DFT results

CoAlSi (space group P21/m); r²SCAN; total magnetic moment per atom: 0.00 μB/atom